Simulation summary

Compound	Symmetry	Case	Method	Remark	Result
BeCu2GeTe4	I-4	-	PET-OMAD-S+D3(BJ) (machine-learned potential)	-	C44 37.69 GPa; Voigt-Reuss-Hill Poisson ratio ν_VRH 0.311; polycrystalline P-wave velocity 4.017 km s⁻¹; polycrystalline transverse sound velocity 2.105 km s⁻¹; θ_D from elastic constants 242.2 K
CoPt	P-3m1	-	EAM (force field)	-	C44 62.15 GPa; Voigt-Reuss-Hill Poisson ratio ν_VRH 0.373; polycrystalline P-wave velocity 4.414 km s⁻¹; polycrystalline transverse sound velocity 1.986 km s⁻¹; θ_D from elastic constants 283.4 K
Fr3Cs2AgSbP	No. 160	-	PET-MAD-S 1.6 (machine-learned potential)	-	C44 0.42 GPa; Voigt-Reuss-Hill Poisson ratio ν_VRH 0.430
TiNiGe	No. 187	-	PET-OMat-S (machine-learned potential)	-	C44 71.96 GPa; Voigt-Reuss-Hill Poisson ratio ν_VRH 0.268; polycrystalline P-wave velocity 5.896 km s⁻¹; polycrystalline transverse sound velocity 3.322 km s⁻¹; θ_D from elastic constants 457.7 K
MnFe2Pt2Co5	No. 123	-	MACE-MPA-0 (machine-learned potential)	-	C44 136.2 GPa; Voigt-Reuss-Hill Poisson ratio ν_VRH 0.329; polycrystalline P-wave velocity 4.876 km s⁻¹; polycrystalline transverse sound velocity 2.461 km s⁻¹; θ_D from elastic constants 355.2 K
Pd5CuSn4	P4/mmm	-	PET-OMat-S (machine-learned potential)	-	C44 5.34 GPa; Voigt-Reuss-Hill Poisson ratio ν_VRH 0.462; polycrystalline P-wave velocity 3.399 km s⁻¹; polycrystalline transverse sound velocity 0.903 km s⁻¹; θ_D from elastic constants 117.3 K
Cu5PdNi2	No. 139	-	EAM (force field)	-	C44 71.17 GPa; Voigt-Reuss-Hill Poisson ratio ν_VRH 0.324; polycrystalline P-wave velocity 4.487 km s⁻¹; polycrystalline transverse sound velocity 2.288 km s⁻¹; θ_D from elastic constants 333.2 K
Sr3HfFe2O9	P4/mmm	-	SevenNet-l3i5 (machine-learned potential)	-	C44 68.47 GPa; Voigt-Reuss-Hill Poisson ratio ν_VRH 0.275; polycrystalline P-wave velocity 6.271 km s⁻¹; polycrystalline transverse sound velocity 3.494 km s⁻¹; θ_D from elastic constants 494.4 K
Rb3MnCl5	No. 140	-	HISS	-	C44 10.07 GPa; largest local magnetic moment (spin contribution) 4.501 Bohr magnetons; Voigt-Reuss-Hill Poisson ratio ν_VRH 0.259; polycrystalline P-wave velocity 2.832 km s⁻¹; polycrystalline transverse sound velocity 1.615 km s⁻¹; θ_D from elastic constants 168.7 K
Ca6SO2I6	No. 162	-	SevenNet-l3i5+D3(BJ) (machine-learned potential)	-	C44 6.50 GPa; Voigt-Reuss-Hill Poisson ratio ν_VRH 0.322
CoNiAg	No. 156	-	EAM (force field)	-	C44 37.22 GPa; Voigt-Reuss-Hill Poisson ratio ν_VRH 0.357; polycrystalline P-wave velocity 4.546 km s⁻¹; polycrystalline transverse sound velocity 2.144 km s⁻¹; θ_D from elastic constants 302.5 K
ScAl3S4F4	No. 156	in the Al3GaS4F4 lattice	SevenNet-0+D3(BJ) (machine-learned potential)	-	C44 2.44 GPa; Voigt-Reuss-Hill Poisson ratio ν_VRH 0.396
Li2SrSe2	No. 164	-	MACE-MPA-0+D3(BJ) (machine-learned potential)	-	C44 28.51 GPa; Voigt-Reuss-Hill Poisson ratio ν_VRH 0.234; polycrystalline P-wave velocity 4.511 km s⁻¹; polycrystalline transverse sound velocity 2.658 km s⁻¹; θ_D from elastic constants 310.5 K
YAg2Si2	I4/mmm	-	PET-OMAD-S (machine-learned potential)	-	C44 53.10 GPa; Voigt-Reuss-Hill Poisson ratio ν_VRH 0.302; polycrystalline P-wave velocity 5.023 km s⁻¹; polycrystalline transverse sound velocity 2.673 km s⁻¹; θ_D from elastic constants 340.3 K
Cs2LiAlH6	Fm-3m	-	DFT-PBEsol	-	C44 30.37 GPa; optical transition energy (median) 6.236 eV; Voigt-Reuss-Hill Poisson ratio ν_VRH 0.346
Hf2MnNi3	No. 166	-	PET-OMat-S (machine-learned potential)	-	C44 51.18 GPa; Voigt-Reuss-Hill Poisson ratio ν_VRH 0.309; polycrystalline P-wave velocity 4.476 km s⁻¹; polycrystalline transverse sound velocity 2.352 km s⁻¹; θ_D from elastic constants 323.7 K
Hf2Ti2BiSb	No. 107	-	PET-MAD-S 1.6 (machine-learned potential)	-	C44 27.43 GPa; Voigt-Reuss-Hill Poisson ratio ν_VRH 0.363; polycrystalline P-wave velocity 3.814 km s⁻¹; polycrystalline transverse sound velocity 1.769 km s⁻¹; θ_D from elastic constants 216.3 K
Hg3Zn2STe4	R3m	-	Stillinger-Weber (force field)	-	C44 15.86 GPa; Voigt-Reuss-Hill Poisson ratio ν_VRH 0.356; polycrystalline P-wave velocity 3.068 km s⁻¹; polycrystalline transverse sound velocity 1.452 km s⁻¹; θ_D from elastic constants 157.8 K
Co2AgCu3Al2	No. 160	-	SevenNet-l3i5 (machine-learned potential)	-	C44 21.59 GPa; Voigt-Reuss-Hill Poisson ratio ν_VRH 0.401; polycrystalline P-wave velocity 4.530 km s⁻¹; polycrystalline transverse sound velocity 1.843 km s⁻¹; θ_D from elastic constants 266.6 K
In5PSb4	No. 160	-	PET-OMat-S (machine-learned potential)	-	C44 15.69 GPa; Voigt-Reuss-Hill Poisson ratio ν_VRH 0.299; hardness (Vickers, empirical estimate) 2.789 GPa; polycrystalline P-wave velocity 3.500 km s⁻¹; polycrystalline transverse sound velocity 1.874 km s⁻¹; θ_D from elastic constants 191.4 K
Cu2In2SnSb	No. 160	-	MACE-MPA-0 (machine-learned potential)	-	C44 16.03 GPa; Voigt-Reuss-Hill Poisson ratio ν_VRH 0.387; polycrystalline P-wave velocity 3.178 km s⁻¹; polycrystalline transverse sound velocity 1.363 km s⁻¹; θ_D from elastic constants 161.3 K
Nb2Ge	No. 140	-	PET-MAD-S 1.6 (machine-learned potential)	-	C44 98.90 GPa; Voigt-Reuss-Hill Poisson ratio ν_VRH 0.275; polycrystalline P-wave velocity 5.724 km s⁻¹; polycrystalline transverse sound velocity 3.188 km s⁻¹; θ_D from elastic constants 410.6 K
Ir2CuAl4	No. 166	-	PET-OMAD-S (machine-learned potential)	-	C44 35.20 GPa; Voigt-Reuss-Hill Poisson ratio ν_VRH 0.350; polycrystalline P-wave velocity 5.008 km s⁻¹; polycrystalline transverse sound velocity 2.407 km s⁻¹; θ_D from elastic constants 330.0 K
TaAu3	No. 139	-	PET-OMAD-S (machine-learned potential)	-	C44 103.3 GPa; Voigt-Reuss-Hill Poisson ratio ν_VRH 0.394; polycrystalline P-wave velocity 3.719 km s⁻¹; polycrystalline transverse sound velocity 1.554 km s⁻¹; θ_D from elastic constants 204.1 K
MgPd5Sn	P4/mmm	-	PET-OMat-S (machine-learned potential)	-	C44 62.80 GPa; Voigt-Reuss-Hill Poisson ratio ν_VRH 0.354; polycrystalline P-wave velocity 4.302 km s⁻¹; polycrystalline transverse sound velocity 2.043 km s⁻¹; θ_D from elastic constants 264.1 K
Yb2NiPdSb2	P-4m2	-	DFT-PBEsol	doubtful: the cells may be in different spin or electronic states, so their differences needn't come from the stated change	C44 36.44 GPa
Y6Al3O2	No. 139	in the Y6In3O2 lattice	SevenNet-l3i5 (machine-learned potential)	-	C44 8.73 GPa; Voigt-Reuss-Hill Poisson ratio ν_VRH 0.360; polycrystalline P-wave velocity 4.467 km s⁻¹; polycrystalline transverse sound velocity 2.090 km s⁻¹; θ_D from elastic constants 238.5 K
LiHfIrSn	No. 216	-	DFT (LDA)	-	C44 115.0 GPa; Voigt-Reuss-Hill Poisson ratio ν_VRH 0.285; polycrystalline P-wave velocity 4.646 km s⁻¹; polycrystalline transverse sound velocity 2.548 km s⁻¹; θ_D from elastic constants 336.5 K
LaFe2Zn2C	P4/mmm	on the lattice of LaRu2Zn2C	PET-OMat-S (machine-learned potential)	-	C44 62.52 GPa; Voigt-Reuss-Hill Poisson ratio ν_VRH 0.214; polycrystalline P-wave velocity 4.349 km s⁻¹; polycrystalline transverse sound velocity 2.623 km s⁻¹; θ_D from elastic constants 342.2 K
CsCl-type LaIn	Pm-3m	-	HSEsol+SOC	-	C44 47.08 GPa; Voigt-Reuss-Hill Poisson ratio ν_VRH 0.295; polycrystalline P-wave velocity 3.586 km s⁻¹; polycrystalline transverse sound velocity 1.934 km s⁻¹; θ_D from elastic constants 207.3 K
SnSi5	P3m1	-	PET-OMat-S (machine-learned potential)	-	C44 40.31 GPa; Voigt-Reuss-Hill Poisson ratio ν_VRH 0.235; hardness (Vickers, empirical estimate) 7.144 GPa; polycrystalline P-wave velocity 6.579 km s⁻¹; polycrystalline transverse sound velocity 3.870 km s⁻¹; θ_D from elastic constants 451.0 K
MgMnTeO6	No. 149	-	PET-OMat-S (machine-learned potential)	not the ground state	C44 45.20 GPa; Voigt-Reuss-Hill Poisson ratio ν_VRH 0.268; polycrystalline P-wave velocity 6.375 km s⁻¹; polycrystalline transverse sound velocity 3.591 km s⁻¹; θ_D from elastic constants 530.9 K